First-principles data

Within GW (G₀W₀@PBE), SiGe (space group P63mc) (started as P63mc) is found to have a theoretical direct band gap of 0.826 eV.

2H-silicon carbide (+2.25% shear strain between [1-100] and [0001]) was studied in HSE06@PBE, where its theoretical direct band gap equals 5.071 eV. In experiments on unstrained SiC (3C, F-43m), the smallest direct gap is 5.8 eV (X5v-X1c critical point transition, assigned with band calculation, reflectivity).